compound & system & method & remark & domain-wall motion barrier without the defect, for the same wall area [eV] \\
\hline
oxygen vacancy point defect sitting on the 180° wall between ferroelectric domains, wall plane (110), in the tetragonal phase of PbTiO3 & a and b constrained to SrTiO3 substrate values, total defect charge q = +2, defect at x, y, z = (0.5, 0.5, 0) in the non-polar parent phase cell, one per 91 Å² of wall area & PBEsol on r2SCAN+rVV10 geometries & not checked against measurements & 0.330 \\
a vacancy of O at the 180° domain wall on (010) in polar orthorhombic (Pca21) Hf0.5Zr0.5O2 & with the tetragonal pattern kept and the polar layers in register, cations ordered in planes that alternate along c, at -1% biaxial strain across the polar axis, charge 0, defect at (0.25, 0.75, 0.25) of the non-polar parent's cell, 3-fold O site, one defect per 53 Å² of wall, wall moving with oxygen staying in its cation tetrahedron & HSE06 on r2SCAN+rVV10 geometries & not checked against measurements & 0.094 \\